First-principles data

## orthorhombic Co2Lu2Mn (Immm), (112)-oriented surface
r²SCAN results
workfunction: 3.64 eV

## tetragonal BrEuO (P4/nmm)
r²SCAN results
barrier height for layer gliding: 3.56 meV/Å^2
sliding energy barrier (higher value if there are two interlayer gaps): 3.56 meV/Å^2

## Cu2HgGeTe3S (Cm)
HSE results
calculated energy gap: 0.37 eV

## orthorhombic Ba2IrO5 (Pnma)
r²SCAN results
crystal elongation from the Wulff construction: 1.64
ECS flatness: 1.247
fraction of the Wulff shape covered by the predominant {hkl} family: 38 %
average surface energy of the equilibrium crystal shape: 0.65 J/m²
E_f of a 5 nm nanoparticle: -1.983 eV/atom
equilibrium morphology sphericity: 0.88

## Sr2Pb (Pnma)
r²SCAN results
E_f: -0.72 eV/atom

## cubic AlBSc3 (Pm-3m), (210)-oriented surface
r²SCAN results
specific surface energy: 1.53 J/m²

## AgZn2O(BO3) (P21/c)
HSE results
calculated smallest direct gap: 2.69 eV

## CrB-type ZrAl (Cmcm), (100) surface
r²SCAN results
workfunction: 3.20 eV

## orthorhombic Al2O6Se (Pnnm)
r2SCAN+rVV10 results
theoretical density: 4.53 g/cc
formation energy with respect to competing phases: 20 meV atom⁻¹
E_coh: 5.18 eV/atom

## trigonal HgSb2 (P-3m1)
r²SCAN results
E_f: 0.04 eV/atom

## TiTc2Sb (Fm-3m), (210) surface
r²SCAN results
specific surface energy: 2.24 J/m²

## Nb4GaB (P4/mcc)
r²SCAN results
magnetic moment per atom: 0.00 μ_B/atom

## MoSi (P4/nmm)
GGA-PBEsol results
shear modulus: 155 GPa
modulus of elasticity in tension: 383 GPa

## tetragonal ordered CdTe0.2Se0.8 (I-4), neutral vacant Se site
r2SCAN+rVV10 results
M_tot(with vacancy) − M_tot(pristine): 0.00 μ_B

## BaSrAuGe3 (Fmmm)
r²SCAN results
E_f: -0.72 eV/atom

## trigonal Cu2PbS4Si (P3221)
r2SCAN+rVV10 results
average volume per atom: 19.7 Å^3/atom